Simulation summary

| formula | space group | system | theory | remark | result |
|---|---|---|---|---|---|
| Mg2SeTe | Cm | - | DD-r2SCANH | - | computed widest gap near the Fermi level 3.834 eV; computed gap between filled and empty levels 3.834 eV |
| Mg2MnI3Br3 | P1, No. 1 | - | GW (G₀W₀@r2SCAN) | - | computed band gap 4.99 eV |
| ZrPd14Sn | P4/mmm | neutral O interstitial, 32-atom cell, from the pure elements | MS-PBEl | doubtful: it includes the strain energy of another functional's geometry | defect formation energy 0.45 eV |
| Hf2ZrTiSe8 | C2/m | sheet, 1 layer | HLE17 | - | computed band gap 0.46 eV |
| SrZrO3 | Pnma | Ag substituting for Zr, 1 in 8 | r2SCAN+rVV10 | doubtful | net spin moment of the cell 0.111 μB; largest spin moment on one atom 0.043 μB |
| intermetallic Zr4TiIn3 | I4/mmm, No. 139 | - | PBEsol | - | lowest optical phonon at the zone centre (negative if imaginary) 92.92 cm⁻¹ |
| intermetallic MnNi3Zn2 | P-3m1, No. 164 | point defect Al_Ni (next to 1 Mn and 7 Zn), 1 in 18 | PBEsol | - | lattice constant a 4.033 Å; lattice constant c 9.907 Å; mean distance from the doped site to its 8 nearest neighbours 2.583 Å; change in volume per atom 1.179 % |
| KClF2(11-20) surface | R-3m, No. 166 | 8.6 Å film | SCAN+rVV10 | - | electron affinity 2.89 eV |
| θ-Al2Cu | I4/mcm, No. 140 | point defect Sb_Al, 25% Sb | PBEsol | - | density of states within about 0.4 eV of the Fermi level 0.318 states/eV per atom |
| ordered Hf0.5Ti0.5WO4 | Imm2, No. 44 | neutral point defect V_W (site 1 of 2), 36-atom cell | PBEsol+U | - | density of states within about 0.4 eV of the Fermi level 0.340 states/eV per atom |
| MoFe2Pt3 | P4/mmm | (110) surface, 5.7 Å film | PBEsol | - | work function 5.01 eV |
| Al6PAs5(100) surface | C2, No. 5 | 12.0 Å film | HSE06 | - | electron affinity 4.18 eV |
| Ca3SiS | Imma, No. 74 | - | r2SCAN | - | hole mass (harmonic mean over directions) 0.775 m_e; shear modulus (Hill average) 17.82 GPa; Young's modulus (Hill average) 46.70 GPa; Poisson's ratio (Hill average) 0.310; longitudinal speed of sound in a polycrystal 5.548 km/s; transverse speed of sound in a polycrystal 2.911 km/s |
| intermetallic Sc5SnBi4 | I4/m, No. 87 | - | r2SCAN+D3(BJ)+SOC | - | density of states within about 0.2 eV of the Fermi level 0.261 states/eV per atom |
| sodium iron phosphide NaFeP | P4/nmm, No. 129 | (101) slab, 9.8 Å film | PBEsol | - | surface energy 1.32 J/m² |
| Rb2NbBr2I4 | C2/m | - | r2SCAN | - | shortest distance between two atoms 2.546 Å |
| Pd7InGe2 | I4/mmm | (100) surface, 6.0 Å film | HSE06 | doubtful: it includes the strain energy of another functional's geometry | surface energy 1.23 J/m² |
| L10 NbIr | - | point defect Al_Nb, 6.25% Al | r2SCAN | - | density of states within about 0.4 eV of the Fermi level 0.760 states/eV per atom |
| intermetallic Zr4RuPd | P4/mmm, No. 123 | - | rVV10 | - | density of states within about 0.4 eV of the Fermi level 0.840 states/eV per atom |
| magnesium lead tin sulfide MgPbSnS3 | P3m1, No. 156 | point defect Al_Sn, 1 in 4 | TM | doubtful: it includes the strain energy of another functional's geometry | substitution energy -0.03 eV |
| zirconium indium nitride Zr2InN | P63/mmc, No. 194 | point defect Na_Zr, 1 in 16 | r2SCAN | - | density of states within about 0.4 eV of the Fermi level 0.349 states/eV per atom |
| barium palladium phosphide BaPdP | P-6m2, No. 187 | (11-20) slab, 8.3 Å film | optPBE-vdW | doubtful: it includes the strain energy of another functional's geometry | surface energy 0.89 J/m² |
| intermetallic FeCo2(001) surface | C2/m, No. 12 | 11.9 Å film | PBEsol | - | surface energy 3.02 J/m² |
| intermetallic MgTi2Pt2(100) surface | P4/mbm, No. 127 | 3.8 Å film | HSE12s | - | computed band gap 0.00 eV |